First-principles data

DFT (r2SCAN) predicts that cubic NaK2As [F-43m, #216] has a net magnetic moment of 0.00 μB/atom. r2SCANh predicts that trigonal Ta2HgBa3O9 [P-3m1, #164] has a net magnetic moment of 0.00 μB/atom. r2SCANh gives trigonal GaCaGeH [P3m1, #156] a net magnetic moment of 0.00 μB/atom. DFT (r2SCAN) gives UVB4 [Cmmm] a net magnetic moment of 0.00 μB/atom.